First-principles data

Task: estimate the DFT-r2SCAN result for CaRu$_{2}$BSn$_{2}$ [P4/mmm].
Answer: cell volume per atom 18.4 Å³/atom

Q: What does DFT-PBEsol give for LaSe2 [P21/c]?
A: The cell volume per atom is 25.0 Å³/atom.

Task: estimate the DFT-PBEsol result for NbV$_{3}$Cr$_{2}$Co$_{2}$ [I4mm].
Answer: cell volume per atom 12.3 Å³/atom

Q: What does DFT-r2SCAN give for Mg$_{5}$Sc$_{3}$ [I4/mmm]?
A: The cell volume per atom is 22.9 Å³/atom.

Q: What does DFT-PBEsol give for Cr2MoCo5 [Cmmm]?
A: The cell volume per atom is 10.9 Å³/atom.

Q: What does DFT-PBEsol give for Cd$_{3}$ZnSTe$_{3}$ [R3m]?
A: The cell volume per atom is 30.1 Å³/atom.

Q: What does DFT-PBEsol give for CsAgCdTe$_{2}$ [I$\bar{4}$m2]?
A: The cell volume per atom is 32.3 Å³/atom.

Task: estimate the DFT-PBEsol result for Cr$_{4}$Ru$_{8}$Be$_{3}$Sn [Pm$\bar{3}$m].
Answer: cell volume per atom 12.4 Å³/atom

Task: estimate the r2SCAN+SOC result for Zr$_{5}$Mo [P4/mmm].
Answer: cell volume per atom 21.8 Å³/atom

Task: estimate the DFT-PBEsol result for CaMgCu [Pbcm].
Answer: cell volume per atom 22.3 Å³/atom

Q: What does DFT-PBEsol give for La$_{6}$SbTe$_{3}$S$_{2}$ [C2/m]?
A: The cell volume per atom is 29.9 Å³/atom.

Task: estimate the DFT-PBEsol result for Zn$_{2}$Al$_{3}$ [P$\bar{3}$m1].
Answer: cell volume per atom 15.5 Å³/atom

Q: What does optPBE-vdW give for Sr$_{8}$SnPbO$_{12}$ [R$\bar{3}$]?
A: The cell volume per atom is 16.3 Å³/atom.

Task: estimate the DFT-PBEsol result for Fe$_{7}$InC$_{2}$ [Fm$\bar{3}$m].
Answer: cell volume per atom 10.7 Å³/atom

Task: estimate the DFT-r2SCAN result for W4Mo3 [C2/m].
Answer: cell volume per atom 15.8 Å³/atom

Q: What does r2SCAN+D3(BJ)-ATM give for CaRu2Ga5 [C2/m]?
A: The cell volume per atom is 17.1 Å³/atom.

Q: What does SevenNet-l3i5 (machine-learned potential) give for La$_{2}$GaTe [Cmcm]?
A: The cell volume per atom is 31.4 Å³/atom.

Q: What does DFT-r2SCAN give for FeCu$_{2}$Al$_{2}$In$_{2}$ [F222]?
A: The cell volume per atom is 16.2 Å³/atom.

Q: What does DFT (LDA) give for NaLiTiF$_{6}$ [P312]?
A: The cell volume per atom is 10.8 Å³/atom.

Q: What does rVV10 give for TaSn$_{3}$S$_{4}$Se$_{4}$ [Pm]?
A: The cell volume per atom is 25.4 Å³/atom.

Q: What does DFT-r2SCAN give for RuPdSb [F$\bar{4}$3m]?
A: The cell volume per atom is 18.5 Å³/atom.

Q: What does DFT (LDA) give for Cd$_{4}$S$_{3}$Se [Pmmm]?
A: The cell volume per atom is 19.8 Å³/atom.

Task: estimate the HSEsol result for Pt5PbP [P4/mmm].
Answer: cell volume per atom 15.9 Å³/atom

Q: What does PET-MAD-S 1.6 (machine-learned potential) give for Sc2Rh4ZnCd [P4/mmm]?
A: The cell volume per atom is 15.5 Å³/atom.